r2SCAN meta-GGA run on Cu4 Mn1 Sc1 in F-43m finished: density of states at the Fermi energy = 0.57 per eV per atom
r2SCAN meta-GGA run on Mg1 Pt6 W1 in Fm-3m finished: density of states at the Fermi energy = 0.67 per eV per atom